Calculated properties

crystal & case & functional & remark & result \\
\hline
amorphous HfO2 surface with OH groups at a density of 6.7 nm⁻², following the adsorption step Ru(DMBD)(CO)3 → Ru(DMBD)(CO)2* + CO & reaction Ru(dmbd)(CO)2* + H2 → Ru(dmbd)(CO)2(H2) (which leaves the surface), cell footprint 1.19 nm², gas pressure set to 10 Pa & transition-state theory on r2SCAN+rVV10 & not checked against measurements; one patch of a glass that a learned potential made; the precursor's own reaction is doubtful & log10 of the first-order rate constant for desorption of the gaseous product in s⁻¹ at 250 °C 10.7; log10 of the probability of reaction per gas-surface collision at 250 °C -7.8 \\
amorphous SiO2 surface bearing 4.1 OH groups per nm² & MoCl5 adsorbed on a full inhibitor layer of phenol (bound by phenol + OH* → C6H5O* + H2O; 4.1 per nm²), cell footprint 1.45 nm², gas pressure set to 10 Pa & transition-state theory on HSE06-D3(BJ)//r2SCAN+rVV10 & not checked against measurements; one patch of a glass that a learned potential made; the slab has a lower form; with estimated vibrations & log10 of the equilibrium fractional coverage of the molecular (non-dissociated) precursor state at 400 °C, ignoring its reactions -7.7 \\
amorphous Al2O3 surface bearing 7.2 OH groups per nm² & MoO2Cl2 adsorbed on a full inhibitor layer of pinacolborane (bound by HBpin + H* → BC6H12O2* + H2; 2.7 per nm²), less one molecule per cell,, supercell area of 1.11 nm² & transition-state theory on HSE06-D3(BJ)//r2SCAN+rVV10 & not checked against measurements; one patch of a glass that a learned potential made; the slab has a lower form; with estimated vibrations & kB T² d ln k_des/dT for molecular desorption at 400 °C 1.62 eV; log10 of the molecular desorption rate constant in s⁻¹ at 250 °C 2.7; log10 of the molecular desorption rate constant in s⁻¹ at 400 °C 6.2; log10 of the molecular desorption rate constant in s⁻¹ at 550 °C 8.4 \\
a-Si3N4 with an areal density of 4.3 per nm² for NH2 and 4.3 per nm² for NH & reaction C9H22NO3Si* → C9H20O3Si + NH2* at a full inhibitor layer of (3-aminopropyl)triethoxysilane (bound by APTES → SiC9H22NO3* + H*; 1.7 per nm²), supercell area of 1.16 nm² & transition-state theory on ωB97M-V//r2SCAN+rVV10 & r2SCAN+rVV10 missed its lab check on layers' densities and losses; its edge-sharing tetrahedra may be unusually reactive; one patch of a glass that a learned potential made; the slab has a lower form & base-10 logarithm of the per-site net rate in s⁻¹ at 150 °C, assuming no competing reactions -21.9; base-10 logarithm of the per-site net rate in s⁻¹ at 250 °C, assuming no competing reactions -15.4; base-10 logarithm of the per-site net rate in s⁻¹ at 350 °C, assuming no competing reactions -10.9; base-10 logarithm of the per-site net rate in s⁻¹ at 450 °C, assuming no competing reactions -7.6 \\
bare W(110) & reaction TaCl5 → TaCl4* + Cl* at a full inhibitor layer of butanethiol (bound by BuSH → C4H9S* + ½ H2; 6.1 per nm²), less one molecule per cell,, 1.48 nm² cell & optB88-vdW//r2SCAN+rVV10 & not checked against measurements; the inhibitors move aside, over an unknown barrier; the reference layer relaxed to a lower form & reaction energy with the products still adsorbed, referenced to the separated reactants -0.84 eV \\
clean Co(0001) & reaction Ru(EtCp)2 → Ru(EtCp)* + EtCp* (Ru(EtCp)2 = bis(ethylcyclopentadienyl)ruthenium) at a full inhibitor layer of trimethoxy(propyl)silane (bound by Si(nPr)(OMe)3 → SiC6H15O3* + ½ H2; 1.4 per nm²), cell footprint 1.47 nm², gas pressure set to 10 Pa & transition-state theory on optB88-vdW//r2SCAN+rVV10 & not checked against measurements; from a constrained structure, not a true saddle; the product can fall back, so it assumes a further step that takes 1 s; with estimated vibrations & base-10 logarithm of the per-site net rate in s⁻¹ at 150 °C, assuming no competing reactions -3.6; base-10 logarithm of the per-site net rate in s⁻¹ at 250 °C, assuming no competing reactions -5.4; base-10 logarithm of the per-site net rate in s⁻¹ at 350 °C, assuming no competing reactions -6.6 \\
(0001)-oriented wurtzite ZnO with a hydroxyl-terminated surface carrying 5.6 bridged OH groups/nm² & reaction [C6H6N]* + MoO2Cl2 → Cl* + [C6H6N]MoO2Cl at a full inhibitor layer of aniline (bound by aniline + OH* → C6H6N* + H2O; 4.9 per nm²), less one molecule per cell,, supercell area of 1.44 nm² & optB88-vdW//r2SCAN+rVV10 & not checked against measurements; the polar slab has an unscreened field & reaction energy with the products still adsorbed, referenced to the separated reactants -0.52 eV; net reaction energy with reactants and products at infinite separation 0.20 eV \\
bare TiN(100) & reaction RuCpEt(CO)2 → C9H9O2Ru* + H* (by C-H scission, with the H going to the surface's N; RuCpEt(CO)2 = dicarbonyl(cyclopentadienyl)(ethyl)ruthenium), 1.16 nm² cell, gas at 10 Pa & transition-state theory on rev-vdW-DF2//r2SCAN+rVV10 & this method missed its lab check on sticking probabilities; with estimated vibrations & log10 of the surface reaction rate constant relative to the adsorbed state, k in s⁻¹, T = 250 °C -0.7 \\
clean Ru(0001) & reaction HfI4 → HfI4* (between the inhibitors) at a full inhibitor layer of 3-hexyne (bound by hexyne → C6H9* + ½ H2; 3.2 per nm²), less one molecule per cell,, cell footprint 1.57 nm², gas pressure set to 10 Pa & transition-state theory on optB88-vdW//r2SCAN+rVV10 & not checked against measurements; from a constrained structure, not a true saddle; the inhibitors move aside, over an unknown barrier; the top may be a constrained point on the way into the layer; with estimated vibrations & base-10 logarithm of the per-site net rate in s⁻¹ at 150 °C, assuming no competing reactions 0.0; base-10 logarithm of the per-site net rate in s⁻¹ at 250 °C, assuming no competing reactions -0.3; base-10 logarithm of the per-site net rate in s⁻¹ at 350 °C, assuming no competing reactions -0.4 \\
clean Rh(111) & reaction [C6H6N]* + Ru(tmm)(CO)3 → [C6H6N]Ru(tmm)(CO)2* + CO (Ru(tmm)(CO)3 = tricarbonyl(trimethylenemethane)ruthenium) at a full inhibitor layer of aniline (bound by aniline → C6H6N* + ½ H2; 3.0 per nm²), supercell area of 0.99 nm² & rev-vdW-DF2//r2SCAN+rVV10 & not checked against measurements; its electronic state is in doubt; r2SCAN+rVV10's magnetism here may be an artefact & reaction energy with the products still adsorbed, referenced to the separated reactants 0.37 eV; net reaction energy with reactants and products at infinite separation 0.70 eV \\
clean Cu(100) & reaction Ru(EtCp)2 → C14H17Ru* + H* (by C-H scission; Ru(EtCp)2 = bis(ethylcyclopentadienyl)ruthenium), supercell area of 1.01 nm² & rev-vdW-DF2//r2SCAN+rVV10 & not checked against measurements & reaction energy with the products still adsorbed, referenced to the separated reactants -0.58 eV \\
hydroxylated hexagonal La2O3(0001), with 10.0 OH per nm² & reaction [C4H9S]* + Ru(tmm)(CO)3 → [C4H9S]Ru(tmm)(CO)2* + CO (Ru(tmm)(CO)3 = tricarbonyl(trimethylenemethane)ruthenium) at a full inhibitor layer of butanethiol (bound by BuSH + OH* → C4H9S* + H2O; 5.8 per nm²), less one molecule per cell,, 1.20 nm² cell & HSE06-D3(BJ)//r2SCAN+rVV10 & not checked against measurements; a higher saddle may lie on the way; a spectator ligand has slipped on or left its metal; an unconfirmed saddle; other bonds change too; the slab has a lower form; the surface has many forms, and lower ones may exist & saddle-point energy relative to the isolated reactants 2.75 eV; ETS − EIS, with the adsorbed state as initial state (IS) 3.38 eV \\
O-precovered Mo(110) (θ = 0.5 ML, threefold hollows, 2×1 structure) & reaction MoO2Cl2 → MoO2Cl* + Cl*, supercell area of 1.12 nm² & rev-vdW-DF2//r2SCAN+rVV10 & not checked against measurements; other bonds change too; the path was followed in a higher electronic state & reaction energy with the products still adsorbed, referenced to the separated reactants -2.14 eV \\
Si0.5Ge0.5(100) with Si–Ge dimers each carrying OH on the Si and H on the Ge, the OH alternating sides along the row & reaction Ge-H* + Ru(EtCp)2 → Ge-Ru(EtCp)* + EtCpH (Ru(EtCp)2 = bis(ethylcyclopentadienyl)ruthenium), supercell area of 1.22 nm² & HSE06-D3(BJ)//r2SCAN+rVV10 & r2SCAN+rVV10 missed its lab check on barriers; a lower path may exist; crowded by its periodic images; one random arrangement of the alloy & ETS − EIS, with the adsorbed state as initial state (IS) 2.19 eV; saddle-point energy relative to the isolated reactants 1.12 eV \\
hydroxylated monoclinic ZrO2(-111), with 4.5 bridging OH per nm², carrying the product of O-H* + MoO2(acac)2 → O-MoO2(acac)* + Hacac & reaction MoO2(acac)* + H2 → MoHO(OH)(acac)*, supercell area of 1.33 nm² & r2SCAN+rVV10 & - & dTS(H–O) of the bond formed in the reaction 1.25 Å; dTS(Mo–H) of the bond formed in the reaction 1.95 Å; transition-state distance of the cleaved H-H bond 1.00 Å; lower bound on the saddle-point imaginary frequency 1378 cm^-1 \\
clean C54-TiSi2(001) surface & reaction Mo(PhEt)2 → C16H19Mo* + H* (by C-H scission; Mo(PhEt)2 = bis(ethylbenzene)molybdenum), cell footprint 1.57 nm², gas pressure set to 10 Pa & transition-state theory on r2SCAN+rVV10 & this method missed its lab check on sticking probabilities; a higher saddle may lie on the way; a structure isn't fully relaxed; crowded by its periodic images; the slab has a lower form & log10 of the probability of reaction per gas-surface collision at 250 °C 0.0 \\
wurtzite CoO(0001) with 5.7 bridging OH per nm² (a model of native cobalt oxide) & reaction Ru(EtCp)2 → C14H17Ru* + H* (by C-H scission, and then H2O leaves to the gas; Ru(EtCp)2 = bis(ethylcyclopentadienyl)ruthenium) at a full inhibitor layer of 3-hexyne (bound by hexyne + H* → C6H11*; 2.8 per nm²), less one molecule per cell,, supercell area of 1.40 nm² & r2SCAN+rVV10 & not checked against measurements & saddle-point energy relative to the isolated reactants 0.41 eV; ETS − EIS, with the adsorbed state as initial state (IS) 1.34 eV; ΔE‡ shift of the TS level by the inhibitor (inhibited − uninhibited, best site on each) 0.31 eV; reaction energy with the products still adsorbed, referenced to the separated reactants 0.17 eV; net reaction energy with reactants and products at infinite separation 1.21 eV \\
bare cubic-phase TaN(100) with a distortion & reaction butanal → C4H7O* + H* (by C-H scission, with the H going to the surface's N), supercell area of 1.54 nm² & RPBE//r2SCAN+rVV10 & r2SCAN+rVV10 missed its lab check on barriers; a bond of the adsorbed molecule is much longer than in the gas; its electronic state is in doubt; the ideal slab's distortion is peculiar to this cell & ETS − EIS, with the adsorbed state as initial state (IS) 1.43 eV \\